According to DFT (PBEsol), bismuth replacing tin in ScFe2SnO6 (R3, #146) (site fraction 1/4) has a substitution energy of 1.1 eV. According to vdW-DF2, Mg substituting for Zn in Ag4Zn (C2/m) (1 in 7) (remark: doubtful: it includes the strain energy of another functional's geometry) has a substitution energy of -0.8 eV. According to vdW-DF3-opt1, As substituting for Ge (site 2 of 3) in Ti3Ta3Ge4 (C2) (1 in 12) (remark: doubtful: it includes the strain energy of another functional's geometry) has a substitution energy of -0.2 eV. According to rev-vdW-DF2, chlorine replacing tellurium in Cu2CdSnSe2Te2 (Fmm2, #42) (site fraction 1/8) (remark: doubtful: it includes the strain energy of another functional's geometry) has a substitution energy of -0.9 eV. According to HSE06 hybrid DFT, a substitutional aluminum dopant in rhombohedral bismuth (site fraction 1/32) (remark: doubtful: it includes the strain energy of another functional's geometry) has a substitution energy of 0.9 eV. According to HSE06 hybrid DFT, Ru substituting for Rh (4-fold site) in La2Rh3PtP4 (C222) (1 in 9) (remark: doubtful: it includes the strain energy of another functional's geometry) has a substitution energy of 0.1 eV. At the vdW-DF-cx level, selenium replacing arsenic (site 2 of 2) in In4Ga4As3Sb5 (P1, #1) (site fraction 1/6) (remark: doubtful: it includes the strain energy of another functional's geometry) shows a substitution energy of -0.3 eV. At the WC level, selenium replacing nitrogen (next to 1 Al, 3 Sc and 2 Y) in YSc4AlN6 (Cm, #8) (site fraction 1/12) (remark: doubtful: it includes the strain energy of another functional's geometry) shows a substitution energy of 3.6 eV. At the HSE06 hybrid DFT level, rhenium replacing silicon in BaSi2 (barium disilicide) (P4_332, #212) (site fraction 1/16) (remark: doubtful: it includes the strain energy of another functional's geometry) shows a substitution energy of 2.1 eV. According to r2SCAN+rVV10, cadmium replacing indium in Ba2AuInO4 (P4/mmm, #123) (site fraction 1/4) has a substitution energy of 2.8 eV. According to r2SCAN+SOC, Ag substituting for Ti in C54 TiSi2 (Fddd) (1 in 12) has a substitution energy of 3.8 eV. According to BEEF-vdW, W substituting for Sc in Sc4TiN4 (I4/m) (1 in 16) (remark: doubtful: it includes the strain energy of another functional's geometry) has a substitution energy of 2.7 eV. According to r2SCAN+rVV10, Co substituting for Cu in LaCu2Sb2Se2O4 (I4/mmm) (1 in 8) has a substitution energy of -0.1 eV. According to DFT-LDA, indium replacing zirconium in ferroelectric orthorhombic zirconium dioxide (site fraction 1/8) (remark: doubtful: it includes the strain energy of another functional's geometry) has a substitution energy of 8.0 eV. According to rev-vdW-DF2, germanium replacing arsenic (next to 2 Al and 2 In) in In2AlAs3 (C222_1, #20) (site fraction 1/12) has a substitution energy of 1.3 eV. At the r2SCAN+rVV10 level, zinc replacing manganese in BaSrMn2O5 (P4/mmm, #123) (site fraction 1/8) (remark: not the ground state) shows a substitution energy of 1.3 eV.